Compound & Symmetry & System & Functional & Remark & Result \\
\hline
cubic Ag₂Li₆B & #225 & - & PET-MAD-S 1.6 (machine-learned potential) & - & ΔH_f 0.2 eV/atom \\
monoclinic Pb₆S₅Te & #12 & - & DFT (PBEsol) & doubtful: the gap is so narrow that the bands may be inverted & average electron effective mass 0.12 m0 \\
tetragonal GaHg₂CuTe₄ & #121 & - & hybrid DFT (HSE06) & - & hole effective mass (harmonic mean over directions) 0.109 m0 \\
orthorhombic Al₂In₃P₄Sb & #44 & +0.8% uniaxial strain parallel to [100] & hybrid DFT (HSE06) & without LO-TO splitting & highest-frequency Γ mode without LO–TO splitting 413 cm-1 \\
LuInSi2O7 & C2 & - & DFT (r2SCAN) & - & hole effective mass (harmonic mean over directions) 2.984 m0; arithmetic mean of the Voigt and Reuss shear moduli 66.75 GPa; Hill-averaged Young's modulus 176.0 GPa; max. Γ phonon freq. (computed cell) 1119 cm-1; mixing energy relative to In₂Si₂O₇ and Lu₂Si₂O₇ in the C2/m structure 5.422 meV per atom; Hill-averaged Poisson ratio 0.318 \\
Bi4TeSe5 & Cm & - & BEEF-vdW & - & ΔH_f -0.4 eV/atom \\
cubic InMg₃Pt₂ & #224 & - & WC & - & calculated bandgap energy 0.0 eV \\
tetragonal ordered Ba₀.₅Sr₁.₅Zn & #99 & +1% uniaxial strain parallel to [001] & hybrid DFT (HSE06) & - & density of electronic states g(E) within roughly 0.2 eV on either side of the Fermi level 0.833 states/eV per atom; E(ε) − E(0) 0.301 meV per atom; longitudinal stress in uniaxial tension (+) or compression (−) 0.278 GPa \\